First-principles data

## Pb1 Se2 Sn1, 2D slab
HSEsol results
remark: doubtful
VBM depth below vacuum: 6.03 eV